DFT results

Crystal & System & Method & Remark & Result \\
\hline
α-cristobalite SiO$_2$ (101) with silanol number α$_{OH}$ = 4.9 nm⁻² (single silanols) & Cl atom (bonded to V; accepting an H bond from O; one of 3 alike) of intact adsorbed VOCl3, coverage = 0.61/nm2 & HSE06 ΔSCF on r²SCAN+rVV10 geometries & its lab check passed, but had no case like this & chlorine 2p3/2 ionisation energy referred to the adsorbate-free surface's vacuum level after calibration against a single measured line 204.99 eV \\
pristine (0001) facet of α-phase Al$_2$O$_3$ & Cl atom (bonded to Al of the surface) of reacted SiMeCl3 (split into CH3Cl2Si (on Al and O) and Cl (on Al)), coverage = 0.73/nm2 & HSE06 ΔSCF on r²SCAN+rVV10 geometries & its lab check passed, but had no case like this; other products may be lower & chlorine 2p3/2 ionisation energy referred to the adsorbate-free surface's vacuum level after calibration against a single measured line 202.97 eV \\
pristine Ir(111) & Cl atom (bonded to 3 Ir of the surface) of the adsorbed product of the step BCl3 → BCl2* + Cl*, coverage = 0.98/nm2 & PBEsol ΔSCF on r²SCAN+rVV10 geometries & its lab check passed, but had no case like this; the product may have lower forms & Cl 2p3/2 XPS peak position on a Fermi-referenced binding-energy scale calibrated with one measured line 198.89 eV \\
amorphous HfO$_2$ with 6.7 OH groups/nm² & Cl atom (bonded to Si, and to Hf of the surface) of intact adsorbed SiMe3Cl, coverage = 0.84/nm2 & HSE06 ΔSCF on r²SCAN+rVV10 geometries & its lab check passed, but had no case like this; one small patch, and a learned potential made the glass & chlorine 2p3/2 ionisation energy referred to the adsorbate-free surface's vacuum level after calibration against a single measured line 204.65 eV \\
Ru(0001), with a quarter layer of O in hcp hollows (2×2) & Cl atom (bonded to Hf) of intact adsorbed HfCl4, coverage 0.99 per nm² & PBEsol ΔSCF on r²SCAN+rVV10 geometries & its lab check passed, but had no case like this & Cl 2p3/2 XPS peak position on a Fermi-referenced binding-energy scale calibrated with one measured line 198.70 eV \\
p(2×2) asymmetric-dimer reconstruction of clean Si(100) & Cl atom (in Cl2Nb; bonded to Nb; one of 2 alike) of reacted NbCl5 (split into Cl2Nb (on Si) and 3 × Cl (on Si)), coverage = 0.85/nm2 & HSE06 ΔSCF on r²SCAN+rVV10 geometries & its lab check passed, but had no case like this; other products may be lower; less sure, as electrons probably drifted into a level that the hole pulls down & chlorine 2p3/2 ionisation energy referred to the adsorbate-free surface's vacuum level after calibration against a single measured line 203.82 eV \\
pristine Mo(110) & Cl atom (bonded to 3 Mo of the surface) of the adsorbed product of the step SiH2Cl2 → SiH2Cl* + Cl*, coverage = 0.89/nm2 & PBEsol ΔSCF on r²SCAN+rVV10 geometries & its lab check passed, but had no case like this; the product may have lower forms & Cl 2p3/2 XPS peak position on a Fermi-referenced binding-energy scale calibrated with one measured line 199.45 eV \\
bare Pnma-NiSi(010) (shortest cell edge along b) & Cl atom (bonded to Si of the surface) of reacted SiCl4 (split into Cl3Si (on Ni and Si) and Cl (on Si)), coverage = 0.89/nm2 & RPBE ΔSCF on r²SCAN+rVV10 geometries & its lab check passed, but had no case like this; the thin slab distorts; the surface is metastable, as it has a lower form; other products may be lower & Cl 2p3/2 XPS peak position on a Fermi-referenced binding-energy scale calibrated with one measured line 198.60 eV \\
clean RuAl(110) surface & Cl atom (bonded to Al and 2 Ru of the surface) of reacted MoOCl4 (split into Cl3MoO (on Al and Ru) and Cl (on Al and Ru)), coverage = 1.00/nm2 & RPBE ΔSCF on r²SCAN+rVV10 geometries & its lab check passed, but had no case like this; other products may be lower & Cl 2p3/2 XPS peak position on a Fermi-referenced binding-energy scale calibrated with one measured line 198.75 eV \\
pristine Cu(111) & Cl atom (bonded to 3 Cu of the surface) of reacted Si(nPr)Cl3 (split into C3H7Cl2Si (on Cu) and Cl (on Cu)), coverage = 1.14/nm2 & RPBE ΔSCF on r²SCAN+rVV10 geometries & its lab check passed, but had no case like this; other products may be lower & Cl 2p3/2 XPS peak position on a Fermi-referenced binding-energy scale calibrated with one measured line 198.36 eV \\
bare a-InGaZnO$_4$ surface & Cl atom (bonded to Ga of the surface) of reacted BCl3 (split into BCl2 (on O and Zn) and Cl (on Ga)), coverage = 0.86/nm2 & r²SCAN ΔSCF on r²SCAN+rVV10 geometries & its lab check passed, but had no case like this; one small patch, and a learned potential made the glass; other products may be lower & chlorine 2p3/2 ionisation energy referred to the adsorbate-free surface's vacuum level after calibration against a single measured line 204.75 eV \\
β-Si$_3$N$_4$ (0001) with surface densities of 6.0 nm⁻² for NH$_2$ and 6.0 nm⁻² for NH & Cl atom (bonded to Si; Cl-Si 2.28 Å; one of 2 alike) of intact adsorbed Si2Cl6, coverage = 0.67/nm2 & r²SCAN ΔSCF on r²SCAN+rVV10 geometries & its lab check passed, but had no case like this & chlorine 2p3/2 ionisation energy referred to the adsorbate-free surface's vacuum level after calibration against a single measured line 202.32 eV \\
bare TiSi$_2$ (001) substrate (C54 phase) & Cl atom (in C2H6AlCl; bonded to Al, and to Ti of the surface) of reacted AlMe2Cl (inserted into a surface bond), coverage = 0.64/nm2 & RPBE ΔSCF on r²SCAN+rVV10 geometries & its lab check passed, but had no case like this; the thin slab distorts; the surface is metastable, as it has a lower form; other products may be lower & Cl 2p3/2 XPS peak position on a Fermi-referenced binding-energy scale calibrated with one measured line 199.14 eV \\
bare Rh(111) & Cl atom (in Cl2Si; bonded to Si) of reacted SiH2Cl2 (split into Cl2Si (on Rh) and 2 × H (on Rh)), coverage 1.01 per nm² & r²SCAN ΔSCF on r²SCAN+rVV10 geometries & its lab check passed, but had no case like this; other products may be lower & Cl 2p3/2 XPS peak position on a Fermi-referenced binding-energy scale calibrated with one measured line 198.97 eV \\